DFT results

Within HSE06, monoclinic ordered Sn$_{1.5}$Si$_{1.5}$N$_4$ (C2) is found to have a smallest first-neighbour distance of silicon of 1.701 Å and a distance from silicon to the furthest atom in its first coordination sphere of 1.800 Å.
monoclinic Re$_2$Y$_2$CSi$_2$ (C2/m) was studied in r²SCAN, where its smallest first-neighbour distance of silicon equals 2.441 Å and its distance from silicon to the furthest atom in its first coordination sphere equals 2.559 Å.